DFT results

hexagonal ordered W0.5Mo0.5Se2 (space group P-6m2, No. 187) was studied in vdW-DF-cx, where its volume equals 20.7 Å^3/atom.
cubic Fe4As (space group Pm-3m, No. 221) was studied in DFT-LDA, where its E_f equals 1.07 eV atom⁻¹.
MgCd2Mn3Te6 (space group P4/mmm) (at 1 GPa) was studied in DFT-LDA, where its net magnetization equals 1.15 μB/atom.
Within PET-OMat-S (machine-learned potential), hexagonal CuIn2SnO6 (space group P-6m2, No. 187) (under 5 GPa pressure) is found to have a volume of 12.6 Å^3/atom.
tetragonal ZnMnNiO4 (space group P4322, No. 95) was studied in r²SCAN, where its largest local spin magnetic moment μ_spin equals 2.950 μ_B.
Within GFN1-xTB (tight binding), Mo3WS8 (space group Imm2) (remark: doubtful: it relaxed to a cell whose proportions differ from the given one's by over 8%) is found to have a lowest zone-center optical phonon frequency (negative if imaginary) of 21.61 cm^-1.
Mo2Co (space group Fm-3m) was studied in PET-OMAD-S (machine-learned potential), where its volume equals 15.3 Å^3/atom.
tetragonal PbGeSi14 (space group P-42m, No. 111) (uniaxial [001] strain of +1.6%, laterally clamped) was studied in TASK, where its computed VBM–CBM gap equals 0.37 eV.
Within r²SCAN, rhombohedral Hf2Zr2NbN5 (space group R3m, No. 160) (-4.5% equibiaxial strain in (0001)) is found to have a mean density of states in a window of roughly ±0.2 eV centred on E_F of 0.289 states/eV per atom, a strain-induced change in total energy of 72.14 meV per atom and an average in-plane stress (tensile positive) of -22.95 GPa.
Within DFT-LDA, orthorhombic HfTa2C3 (space group Cmmm, No. 65) is found to have a mean density of states in a window of roughly ±0.4 eV centred on E_F of 0.282 states/eV per atom.
A free-standing 2D crystal of CdBr2 (cadmium bromide) was studied in GGA-PBEsol, where its lowest zone-center optical phonon frequency (negative if imaginary) equals 75.47 cm^-1.
VPbS2 (space group P63/mmc) (-1% biaxial strain in the (11-20) plane) was studied in GGA-PBEsol, where its strain-induced change in total energy equals 2.463 meV per atom and its average in-plane stress (tensile positive) equals -2.082 GPa.